Computed values

Compound & System & Functional & Remark & Adsorbate-induced VL shift vs. the surface before adsorption [eV] \\
\hline
am-HfO$_2$ with a surface F concentration of 6.7 at./nm² & reacted HCOOH (split into CHO2 (on Hf) and H (on O)), coverage 0.84 per nm² & r2SCAN on r2SCAN+rVV10 geometries & one small patch, and a learned potential made the glass; the surface is metastable, as it has a lower form; other products may be lower & -0.17 \\
bare amorphous Al$_2$O$_3$ substrate & reacted SiMe3(NMe2) (split into C4H12NSi (on Al and O) and CH3 (on Al)), coverage 0.90 per nm² & r2SCAN on r2SCAN+rVV10 geometries & one small patch, and a learned potential made the glass; other products may be lower & -1.15 \\
pristine β-Si$_3$N$_4$(0001) & intact adsorbed Zr(NEtMe)4, coverage 0.67 per nm² & r2SCAN on r2SCAN+rVV10 geometries & the surface is metastable, as it has a lower form; partly dissociated, with a bond stretched by over 18% & -1.47 \\
a-SiO$_2$ with 2.1 OSiMe3/nm² and 2.1 OH/nm² & intact adsorbed MoF6, coverage 0.69 per nm² & r2SCAN on r2SCAN+rVV10 geometries & one small patch, and a learned potential made the glass; the surface is metastable, as it has a lower form; at best metastable, as a reacted form is lower & -0.12 \\
bare anatase TiO2(101) & intact adsorbed HfCl4, coverage 0.86 per nm² & r2SCAN on r2SCAN+rVV10 geometries & - & 0.91 \\
AlN(10-10), with one OH on each top Al and one H on each top N & intact adsorbed BCl3, coverage 1.08 per nm² & r2SCAN on r2SCAN+rVV10 geometries & the surface is metastable, as it has a lower form; a bond of the surface opens & 1.28 \\
hydroxylated hexagonal La2O3(0001), with 10.0 OH per nm² & adsorbed product of the step O-H* + O-Zr(NEtMe)3* → (O)2Zr(NEtMe)2* + HNEtMe (earlier: Zr(NEtMe)4 binds at O-H and loses NEtMe as HNEtMe), coverage 0.83 per nm² & r2SCAN on r2SCAN+rVV10 geometries & one of several forms of this termination; the surface is metastable, as it has a lower form; the product may have lower forms & 0.64 \\
amorphous Ta$_2$O$_5$ with 4.7 OH groups/nm² & intact adsorbed EtSH, coverage 0.79 per nm² & r2SCAN on r2SCAN+rVV10 geometries & one small patch, and a learned potential made the glass; the surface is metastable, as it has a lower form & -0.29 \\
silicon (100) surface (2×1) whose dimers each carry one hydrogen atom and one NH$_2$ group, with all the groups on the same side of the row & reacted hexafluoroacetylacetone (enol) (inserted into a surface Si-Si bond), coverage 0.85 per nm² & r2SCAN on r2SCAN+rVV10 geometries & other products may be lower & 0.60 \\
bare Si0.5Ge0.5(100), with buckled dimers (p(2×2)) & reacted O3 (split into 3 × O (on Si)), coverage 0.82 per nm² & r2SCAN on r2SCAN+rVV10 geometries & one random arrangement of the alloy; other products may be lower & -0.01 \\